DFT results

When ZnGdRbSe3 in Cmcm, orthorhombic is calculated with r2SCAN+rVV10, the Bader partial charge averaged over Rb sites is 0.82 e, the Bader partial charge averaged over Gd sites is 1.86 e, the Bader partial charge averaged over Zn sites is 0.72 e and the Bader partial charge averaged over Se sites is -1.13 e.

When Nb2TiBi2PbSrO12 in I4mm, tetragonal is calculated with r2SCAN shifted to the HSE06 gap, the refractive index perpendicular to the c axis at 589 nm is 2.49 and the refractive index along the c axis at 589 nm is 2.44.

When Na6MgF8 in Fm-3m is calculated with r2SCAN shifted to the HSE06 gap, the direct optical absorption onset E_onset at 10 μm⁻¹ is 9.09 eV, the direct optical absorption coefficient α at λ = 589 nm is 0.00 per μm and the photovoltaic efficiency limit of a 0.5 μm film from direct optical transitions is 0.0 %.

We ran r2SCAN on AlGa3Pd4Y2 in P-4m2, tetragonal and found that its minimum Pd–Ga interatomic distance is 2.47 Å, its minimum Pd–Al interatomic distance is 2.55 Å and its minimum Y–Pd interatomic distance is 3.12 Å.